Calculated properties

| Crystal | Symmetry | Case | Method | one-dimensional root mean square displacement of cesium atoms at 298 K (PBEsol) [Å] |
|---|---|---|---|---|
| CsYZnTe$_{3}$ | Cmcm, No. 63 | element: Cs | PBEsol, harmonic | 0.176 |